| crystal | functional | surface formation energy [J/m²] |
|---|---|---|
| pseudobrookite-type Ga2TiO5(011) slab | r2SCAN | 0.8 |